1. TaVF6 (tantalum vanadium fluoride) (R-3m, No. 166): r2SCAN+U electron density of states mass 3.1 m_e, effective density of conduction states at 300 K 1.4e+20 per cm³, distance to the next conduction band of its spin 0.00 eV, distance to the conduction bottom of the other spin 0.50 eV, hole mass 13 m_e, hole density of states mass 18 m_e
2. SrP2O6 (P2_1, No. 4): DFT (r2SCAN) electron density of states mass 0.51 m_e, effective density of conduction states at 300 K 9.3e+18 per cm³, distance to the next conduction band 0.33 eV, hole density of states mass 16 m_e, effective density of valence states at 300 K 1.6e+21 per cm³, distance to the next valence band 0.00 eV
3. Rb3PaNp3S8 (rubidium protactinium neptunium sulfide) (R-3m, No. 166): r2SCAN+rVV10 electron density of states mass 0.36 m_e, effective density of conduction states at 300 K 5.3e+18 per cm³, distance to the next conduction band of its spin 0.17 eV, distance to the conduction bottom of the other spin 0.47 eV, hole mass 18 m_e, hole density of states mass 11 m_e
4. K4Mo3O7(O2)4·2H2O (P-1, No. 2): DFT (r2SCAN) electron density of states mass 11 m_e, effective density of conduction states at 300 K 8.7e+20 per cm³, distance to the next conduction band 0.05 eV, hole mass 20 m_e, hole density of states mass 12 m_e, effective density of valence states at 300 K 9.9e+20 per cm³
5. Na3CoSn3S8 (R-3m): DFT (r2SCAN) electron density of states mass 1.8 m_e, effective density of conduction states at 300 K 6.2e+19 per cm³, distance to the next conduction band of its spin 0.11 eV, hole mass 2.0 m_e, hole density of states mass 4.1 m_e, effective density of valence states at 300 K 2.1e+20 per cm³
6. KRaCuF6 (potassium radium copper fluoride) (P312, No. 149): DFT (r2SCAN) electron density of states mass 45 m_e, effective density of conduction states at 300 K 7.6e+21 per cm³, distance to the next conduction band of its spin 0.00 eV, hole density of states mass 40 m_e, effective density of valence states at 300 K 6.4e+21 per cm³, distance to the next valence band of its spin 0.00 eV
7. Ag6InF12 (silver indium fluoride) (R-3, No. 148): DFT (r2SCAN) electron density of states mass 11 m_e, effective density of conduction states at 300 K 8.9e+20 per cm³, distance to the next conduction band of its spin 0.00 eV, distance to the conduction bottom of the other spin 1.90 eV, hole mass 8.9 m_e, hole density of states mass 12 m_e
8. Ba4B8TeO19 (Cc, No. 9): DFT (r2SCAN) electron density of states mass 5.1 m_e, effective density of conduction states at 300 K 2.9e+20 per cm³, distance to the next conduction band 0.00 eV, hole mass 17 m_e, hole density of states mass 11 m_e, effective density of valence states at 300 K 9.7e+20 per cm³
9. Li3Mn2US6 (lithium manganese uranium sulfide) (C2/m, No. 12): DFT (r2SCAN) electron density of states mass 20 m_e, effective density of conduction states at 300 K 2.3e+21 per cm³, distance to the next conduction band of its spin 0.00 eV, hole mass 1.4 m_e, hole density of states mass 2.0 m_e, effective density of valence states at 300 K 7.1e+19 per cm³
10. NaIn(IO3)4 (P2_1/c, No. 14): r2SCAN+rVV10 electron density of states mass 3.7 m_e, effective density of conduction states at 300 K 1.8e+20 per cm³, distance to the next conduction band 0.06 eV, hole mass 2.5 m_e, hole density of states mass 2.6 m_e, effective density of valence states at 300 K 1.1e+20 per cm³
11. Am2AtBr3 (P6_3mc, No. 186): r2SCAN+rVV10 electron density of states mass 0.95 m_e, effective density of conduction states at 300 K 2.3e+19 per cm³, distance to the next conduction band of its spin 0.00 eV, distance to the conduction bottom of the other spin 0.61 eV, hole mass 3.8 m_e, hole density of states mass 3.5 m_e
12. AuPuO5 (gold plutonium oxide) (P-1, No. 2): DFT (r2SCAN) electron density of states mass 1.1 m_e, effective density of conduction states at 300 K 3.1e+19 per cm³, distance to the next conduction band of its spin 0.55 eV, hole mass 1.5 m_e, hole density of states mass 2.5 m_e, effective density of valence states at 300 K 1e+20 per cm³